Computed values

According to PBE0-D3(BJ)//ωB97X-D3(BJ), the vapor-phase elimination of atomic H from CHFBr2 to give CFBr2 (remark: not checked against measurements) has a bond dissociation energy D_0 of 3.92 eV. At the B2GP-PLYP-D3(BJ)//ωB97X-D3(BJ) level, the unimolecular gas-phase decomposition of As(OH) to As + OH (remark: not checked against measurements) shows a bond dissociation energy D_0 of 3.20 eV. According to PBE0-D3(BJ)//ωB97X-D3(BJ), the vapor-phase elimination of atomic Cl from CoCl2(PH3) to give CoCl(PH3) (remark: not checked against measurements) has a bond dissociation energy D_0 of 3.45 eV. At the PBE0-D3(BJ)//ωB97X-D3(BJ) level, the gas-phase dissociation TMDSO → CH3SiHOSiH(CH3)2 + CH3 (parent molecule: 1,1,3,3-tetramethyldisiloxane) (remark: not checked against measurements) shows a bond dissociation energy D_0 of 3.82 eV. At the ωB97M-V//ωB97X-D3(BJ) level, the gas-phase dissociation iPr-amd → (CH3)2CHNCNCH(CH3)2 + CH3 (parent molecule: the neutral radical of the N,N'-diisopropylacetamidinato ligand) (remark: not checked against measurements) shows a bond dissociation energy D_0 of 1.09 eV. According to CCSD(T)//ωB97X-D3(BJ), the vapor-phase elimination of atomic H from IrH2F to give IrHF (remark: not checked against measurements; a ground state's spin is unsure) has a bond dissociation energy D_0 of 3.20 eV. According to B2GP-PLYP-D3(BJ)//ωB97X-D3(BJ), the gas-phase dissociation GaMe(OH2) → GaMe + H2O (remark: not checked against measurements) has a bond dissociation energy D_0 of 0.20 eV. At the ωB97M-V//ωB97X-D3(BJ) level, the gas-phase dissociation IrO2F2 → IrO2F + F (remark: not checked against measurements) shows a bond dissociation energy D_0 of 2.12 eV. According to r2SCAN-D4//ωB97X-D3(BJ), YH2(NH2) → YH2 + NH2 (gas phase) (remark: not checked against measurements) has a bond dissociation energy D_0 of 4.18 eV. At the ωB97M-V//ωB97X-D3(BJ) level, ZrF(NH2) → ZrF + NH2 (gas phase) (remark: not checked against measurements; a ground state's spin is unsure) shows a bond dissociation energy D_0 of 4.19 eV. According to r2SCAN-D4//ωB97X-D3(BJ), the vapor-phase elimination of atomic H from AlHI to give AlI (remark: not checked against measurements) has a bond dissociation energy D_0 of 1.80 eV. At the ωB97M-V//ωB97X-D3(BJ) level, the gas-phase dissociation InMe3(PH3) → InMe3 + PH3 (remark: not checked against measurements) shows a bond dissociation energy D_0 of 0.28 eV. According to PBE0-D3(BJ)//ωB97X-D3(BJ), the vapor-phase elimination of atomic F from C2F5 to give C2F4 (parent molecule: pentafluoroethyl radical) (remark: not checked against measurements) has a bond dissociation energy D_0 of 3.15 eV. According to ωB97M-V//ωB97X-D3(BJ), the gas-phase dissociation V(iPr)Cl3 → VCl3 + iPr (remark: not checked against measurements) has a bond dissociation energy D_0 of 1.54 eV. According to CCSD(T)//ωB97X-D3(BJ), the gas-phase dissociation CHF2CH2 → CH2=CF2 + H (parent molecule: 2,2-difluoroethyl radical) (remark: not checked against measurements) has a bond dissociation energy D_0 of 1.51 eV. At the B2GP-PLYP-D3(BJ)//ωB97X-D3(BJ) level, the vapor-phase elimination of atomic Br from PdOBr to give PdO (remark: not checked against measurements) shows a bond dissociation energy D_0 of 2.58 eV.